Simulation summary

compound  space group  system  theory  remark  result
(110) Al2NiIr2Ru3 surface  P4/mmm  slab thickness = 9.6 Å  MS1  -  theoretical electronic band gap 0.0 eV
TiZrBa2O6  Fm-3m  neutral Ba-on-Ti antisite (Ba_Ti), 40-atom supercell, elemental reference states  hybrid DFT (HSE06)  doubtful: it includes the strain energy of another functional's geometry  defect formation enthalpy ΔHf 10.4 eV